BiTaO4 (Cm)
functional: r²SCAN
Ta quadrupolar coupling constant CQ (absolute value): 1119 MHz
highest NQR transition frequency for Ta: 238 MHz

TiNb2Te4 (C2/m)
functional: r²SCAN
Nb quadrupolar coupling constant CQ (absolute value): 22.0 MHz
highest NQR transition frequency for Nb: 3.63 MHz

Rb3MnSc3S8 (R-3m)
functional: r2SCAN+rVV10
Mn quadrupolar coupling constant CQ (absolute value): 2.23 MHz
highest NQR transition frequency for Mn: 0.670 MHz
principal component of the electric field gradient at the scandium site: 1.38 ×10²¹ V/m²
quadrupole asymmetry parameter for scandium: 0.01
Sc quadrupolar coupling constant CQ (absolute value): 7.33 MHz
highest NQR transition frequency for Sc: 1.57 MHz

Ca2LaSbO6 (R-3)
functional: r²SCAN
La quadrupolar coupling constant CQ (absolute value): 67.6 MHz
highest NQR transition frequency for La: 14.5 MHz
principal component of the electric field gradient at the antimony site: -2.52 ×10²¹ V/m²
quadrupole asymmetry parameter for antimony: 0.00
Sb quadrupolar coupling constant CQ (absolute value): 33.1 MHz
highest NQR transition frequency for Sb: 9.94 MHz

EuLu2F8 (C2/m)
functional: r²SCAN
Lu quadrupolar coupling constant CQ (absolute value): 879 MHz
highest NQR transition frequency for Lu: 188 MHz

SrZrPt (P4/nmm)
functional: r²SCAN
Zr quadrupolar coupling constant CQ (absolute value): 28.4 MHz
highest NQR transition frequency for Zr: 8.53 MHz

Ni3Cu4Ge2 (P-62m)
functional: r²SCAN
Ge quadrupolar coupling constant CQ (absolute value): 38.1 MHz
highest NQR transition frequency for Ge: 6.34 MHz

Ba2MgZn4Si3 (P-4m2)
functional: r²SCAN
Mg quadrupolar coupling constant CQ (absolute value): 7.82 MHz
highest NQR transition frequency for Mg: 2.35 MHz

CsAlP2S7 (C2)
functional: r2SCAN+rVV10
Al quadrupolar coupling constant CQ (absolute value): 2.39 MHz
highest NQR transition frequency for Al: 0.707 MHz
principal component of the electric field gradient at the phosphorus site: 3.16 ×10²¹ V/m²
quadrupole asymmetry parameter for phosphorus: 0.20

β-Ca(BH4)2 (P42/m)
functional: r²SCAN
B quadrupolar coupling constant CQ (absolute value): 0.146 MHz
highest NQR transition frequency for B: 0.073 MHz

Ca3RhIn3Ge2 (P-62m)
functional: r²SCAN
Ge quadrupolar coupling constant CQ (absolute value): 69.4 MHz
highest NQR transition frequency for Ge: 11.6 MHz

Sr2Ir2Al (Immm)
functional: r²SCAN
Al quadrupolar coupling constant CQ (absolute value): 16.3 MHz
highest NQR transition frequency for Al: 4.74 MHz

Ca2Pd2Si (Fdd2)
functional: r²SCAN
Pd quadrupolar coupling constant CQ (absolute value): 211 MHz
highest NQR transition frequency for Pd: 57.3 MHz
principal component of the electric field gradient at the silicon site: -1.85 ×10²¹ V/m²
quadrupole asymmetry parameter for silicon: 0.78

CaPtInGa (Cmc21)
functional: r²SCAN
In quadrupolar coupling constant CQ (absolute value): 139 MHz
highest NQR transition frequency for In: 23.1 MHz
principal component of the electric field gradient at the gallium site: 6.49 ×10²¹ V/m²
quadrupole asymmetry parameter for gallium: 0.07
Ga quadrupolar coupling constant CQ (absolute value): 26.8 MHz
highest NQR transition frequency for Ga: 13.4 MHz

RbUV2O8 (P-3m1)
functional: r2SCAN+U
V quadrupolar coupling constant CQ (absolute value): 3.39 MHz
highest NQR transition frequency for V: 0.727 MHz

Cu2GeTeS2 (Imm2)
functional: r²SCAN
Ge quadrupolar coupling constant CQ (absolute value): 20.5 MHz
highest NQR transition frequency for Ge: 3.37 MHz
principal component of the electric field gradient at the tellurium site: -48.9 ×10²¹ V/m²
quadrupole asymmetry parameter for tellurium: 0.27
principal component of the electric field gradient at the sulfur site: 13.2 ×10²¹ V/m²
quadrupole asymmetry parameter for sulfur: 0.07

Cs2MnPo2 (Ibam)
functional: r2SCAN+rVV10
Mn quadrupolar coupling constant CQ (absolute value): 7.48 MHz
highest NQR transition frequency for Mn: 2.01 MHz
principal component of the electric field gradient at the polonium site: -22.2 ×10²¹ V/m²
quadrupole asymmetry parameter for polonium: 0.22

TiMnGa (P63/mmc)
functional: r²SCAN
Mn quadrupolar coupling constant CQ (absolute value): 50.8 MHz
highest NQR transition frequency for Mn: 15.2 MHz
principal component of the electric field gradient at the gallium site: 7.72 ×10²¹ V/m²
quadrupole asymmetry parameter for gallium: 0.00
Ga quadrupolar coupling constant CQ (absolute value): 31.9 MHz
highest NQR transition frequency for Ga: 16.0 MHz

Ni8Ga2B (Immm)
functional: r²SCAN
B quadrupolar coupling constant CQ (absolute value): 1.34 MHz
highest NQR transition frequency for B: 0.672 MHz

Ca2InGa3Al4 (P-4m2)
functional: r²SCAN
In quadrupolar coupling constant CQ (absolute value): 179 MHz
highest NQR transition frequency for In: 29.9 MHz

ZnGa3Al2 (P-1)
functional: r²SCAN
Al quadrupolar coupling constant CQ (absolute value): 3.09 MHz
highest NQR transition frequency for Al: 0.898 MHz

Sr2MgBiP (Cmc21)
functional: r2SCAN+rVV10
Bi quadrupolar coupling constant CQ (absolute value): 193 MHz
highest NQR transition frequency for Bi: 30.2 MHz
principal component of the electric field gradient at the phosphorus site: 3.04 ×10²¹ V/m²
quadrupole asymmetry parameter for phosphorus: 0.06

SrMg2Zn2In2 (R-3m)
functional: r²SCAN
Mg quadrupolar coupling constant CQ (absolute value): 0.220 MHz
highest NQR transition frequency for Mg: 0.066 MHz
principal component of the electric field gradient at the zinc site: 7.22 ×10²¹ V/m²
quadrupole asymmetry parameter for zinc: 0.00
Zn quadrupolar coupling constant CQ (absolute value): 21.3 MHz
highest NQR transition frequency for Zn: 6.39 MHz

SrPd8Ga4 (I4/mmm)
functional: r²SCAN
Ga quadrupolar coupling constant CQ (absolute value): 25.7 MHz
highest NQR transition frequency for Ga: 12.9 MHz